Calculated properties

Task: estimate the DFT-r2SCAN result for TiW (Pmmn, #59).
Answer: interband part of Im ε(ω) at a photon energy of 0.5 eV 116, interband part of Im ε(ω) at a photon energy of 0.75 eV 67, interband part of Im ε(ω) at a photon energy of 1 eV 48, interband part of Im ε(ω) at a photon energy of 1.25 eV 28, interband part of Im ε(ω) at a photon energy of 1.5 eV 21 and interband part of Im ε(ω) at a photon energy of 2 eV 20

Task: estimate the GW (G₀W₀@r2SCAN) result for InAsSe3 (C2/m, #12).
Answer: calculated lowest direct bandgap 1.20 eV, Z_VBM 0.75, Z factor at the conduction band edge 0.77, calculated E_g^SOC 1.19 eV and calculated lowest direct energy gap with spin–orbit effects 1.19 eV

Q: What does DFT-r2SCAN give for Sc2NiB6 (Pbam, #55)?
A: The shear modulus μ is 171 GPa, the elastic modulus is 404 GPa, the Poisson ratio is 0.18, the density is 4.30 g cm⁻³, the bulk modulus under hydrostatic loading is 206 GPa and the elastic anisotropy (universal index) is 0.29.

Q: What does DFT-r2SCAN give for La15Mg4Al (P4/mmm, #123)?
A: The hyperbolic spectral bandwidth Δ(ħω) is 0.00 eV and the average imaginary part of the interband relative permittivity (800–2500 nm) is 58.